First-principles data

At the rev-vdW-DF2//r2SCAN+rVV10 level, the reaction [C6H15O3Si]* + HfCp(NMe2)3 → NMe2* + [C6H15O3Si]Hf(C5H5)(NMe2)2* (HfCp(NMe2)3 = (cyclopentadienyl)tris(dimethylamido)hafnium) at a full inhibitor layer of trimethoxy(propyl)silane (bound by Si(nPr)(OMe)3 → SiC6H15O3* + ½ H2; 1.9 per nm²) on bare Ru(0001) surface (1.57 nm² cell) (remark: not checked against measurements) shows an energy of the adsorbed products relative to the separated reactants of 0.75 eV.